1. Co3 Pt1 Si2 (space group No. 26): DFT (PBEsol) net moment 0.19 μB/atom
2. Al2 Ca1 Rh2(100) (space group No. 129), slab thickness = 4.3 Å: r2SCAN meta-GGA surface energy 1.35 J/m2
3. Co1 Hf1 Rh1 Sc1(110) (space group No. 216), slab thickness = 11.2 Å: HISS density of states within about 0.2 eV of the Fermi level 0.386 states/eV per atom, spin polarisation near the Fermi level 16.13 %, largest spin moment on one atom 1.764 μB
4. Tl3SeF (space group P21/m), (010) surface, 6.3 Å film: r2SCAN meta-GGA ionization energy 4.51 eV
5. Li-aegirine (LiFeSi$_{2}$O$_{6}$) (space group No. 15), Mn dopant on a Fe site, 1 in every 4 substituted: HSE06 hybrid DFT (remark: not the ground state) substitution energy -0.12 eV
6. In3 Ir2 Ti3 (space group No. 189), Sc dopant on a Ti site, 1 in every 9 substituted: r2SCAN meta-GGA substitution energy -0.41 eV
7. Nb1 O4 V1(100) (space group No. 35), slab thickness = 9.9 Å: DFT (PBEsol) density of states within about 0.2 eV of the Fermi level 0.414 states/eV per atom, spin polarisation near the Fermi level 37.08 %, largest spin moment on one atom 1.573 μB
8. CrAg7 (space group Fm-3m): HSEsol density of states within about 0.4 eV of the Fermi level 0.258 states/eV per atom, spin polarisation near the Fermi level -9.07 %, largest spin moment on one atom 4.272 μB
9. C6 Cr1 Mo5 (space group No. 44), S dopant on a C site (next to 1 Cr and 5 Mo), 1 in every 12 substituted: r2SCAN meta-GGA lattice constant a 2.914 Å, lattice constant b 16.90 Å, lattice constant c 5.043 Å, mean distance from the doped site to its 6 nearest neighbours 2.274 Å, change in volume per atom 3.290 %
10. Br2 Cl4 Cs2 Te1(100) (space group No. 139), slab thickness = 11.3 Å: r2SCAN+D4 electron affinity 3.86 eV
11. Ba1 Bi2 O6(10$\bar{1}$1) (space group No. 162), slab thickness = 7.4 Å: DFT (PBEsol) surface energy 0.65 J/m2
12. Au1 Co1 In2 Sb2(11$\bar{2}$0) (space group No. 166), slab thickness = 4.4 Å: r2SCAN meta-GGA work function 4.39 eV
13. CaPt3Al2 (space group P6/mmm), neutral Al vacancy, 36-atom cell: DFT (PBEsol) density of states within about 0.4 eV of the Fermi level 0.348 states/eV per atom
14. Pt1 S6 Sn1 Zr1 (space group No. 156), In dopant on a Zr site, 1 in every 4 substituted: MACE-MPA-0 (machine-learned potential) (remark: doubtful: it includes the strain energy of another functional's geometry) substitution energy 4.54 eV
15. SrIr2As2 (space group I4/mmm): r2SCAN+D3(BJ)-ATM density of states within about 0.4 eV of the Fermi level 0.392 states/eV per atom
16. Rh1 Sr2 Zn1(11$\bar{2}$0) (space group No. 160), slab thickness = 4.3 Å: BLYP (remark: doubtful: it includes the strain energy of another functional's geometry) surface energy 0.59 J/m2
17. Cd3 Li1 O4 Rb1 (space group No. 8), neutral O vacancy (site 1 of 4), 27-atom supercell, referenced to the pure elements: r2SCAN+rVV10 defect formation energy 3.26 eV
18. B1 Ga3 In1 P5 (space group No. 160): PET-MAD-S 1.6+D3(BJ) (machine-learned potential) (remark: without LO-TO splitting) top optical phonon 723 cm-1
19. AgAlSiTe2Se2 (space group C2): TASK (remark: doubtful) mean electron mass 0.71 m_e
20. potassium hexahydridosilicate (space group No. 164), neutral Si vacancy, 54 atoms per supercell: HSE06 hybrid DFT calculated widest gap near the Fermi level 2.614 eV, calculated gap between filled and empty levels 2.614 eV
21. K2 Nb1 O6 Ti1 (space group No. 99), neutral O vacancy (site 4 of 4), 30 atoms per supercell: HISS net spin moment of the cell 1 μB, largest spin moment on one atom 0.504 μB
22. C6 N6 Pt1 Rb2 (space group No. 162): r2SCAN meta-GGA volume 23.3 Å³/atom
23. NpPt (space group Cmcm), (010) surface, 5.1 Å film: DFT-LDA calculated band gap 0.00 eV
24. Mg2RhAl3 (space group R-3m), Co substituting for Rh, 1 in 4: r2SCAN meta-GGA substitution energy 1.79 eV
25. Cd2 S4 Se1 Zn3(100) (space group No. 44), slab thickness = 7.9 Å: r2SCAN+rVV10 electron affinity 3.87 eV
26. Mg1 Rh3 V2 (space group No. 123): HSE06 hybrid DFT density of states within about 0.2 eV of the Fermi level 0.714 states/eV per atom
27. Ta3Ru2Al (space group P4/mmm), (110) surface, 6.3 Å film: DFT-LDA density of states within about 0.2 eV of the Fermi level 0.753 states/eV per atom
28. 2H-YCuO2 (space group P63/mmc), As substituting for O, 1 in 16: HSE06 hybrid DFT calculated widest gap near the Fermi level 1.634 eV, calculated gap between filled and empty levels 0.000 eV, net spin moment of the cell 1 μB, largest spin moment on one atom 0.243 μB; vs lab value: undoped YCuO2 (phase not stated): optical gap 3.5 eV
29. MnFe (space group R-3m): DFT (PBEsol) volume 10.6 Å³/atom
30. Fe1 Mg4 Rh5(101) (space group No. 123), slab thickness = 12.0 Å: HSE06 hybrid DFT (remark: doubtful) net moment 0.46 μB/atom
31. tetragonal CsAgCl$_{2}$(100), slab thickness = 9.9 Å: r2SCAN+D3(BJ) calculated smallest direct gap 3.184 eV
32. rock salt tin selenide (space group No. 225), Li dopant on a Sn site, 1 in every 16 substituted: DFT (PBEsol) calculated gap between filled and empty levels 0.000 eV